## Au₂MgCa (space group P4/mmm), applied [100]–[001] shear of +1.2%
HISS results
density of electronic states g(E) within roughly 0.2 eV on either side of the Fermi level: 0.334 states/eV per atom
average Fermi velocity: 9.289 10⁵ m/s
strain energy: 0.247 meV atom⁻¹
shear stress: 0.308 GPa